Gd-substituted wurtzite GaN (8.33% cation-site substitution), (0001) film, -2% epitaxial strain, one Ga₄₄Gd₄N₄₈ SQS supercell, single-domain state by PBEsol (remark: not checked against measurements) -> e33 piezoelectric coefficient 0.66 C m⁻², e31 piezoelectric coefficient -0.62 C m⁻², e15 piezoelectric coefficient -0.42 C m⁻², e31,eff of a substrate-clamped thin film -0.84 C m⁻²